DFT results

Task: estimate the r2SCAN result for a Zn atom (bonded to 5 O at 1.92 to 2.24 Å) in amorphous InGaZnO4 of low density (5.53 g/cm³) (defect-free, quenched sample 6) (remark: such values missed their lab check; a learned potential made the glass).
Answer: quadrupole coupling C_Q of ⁶⁷Zn -23.7 MHz and field-gradient asymmetry η 0.83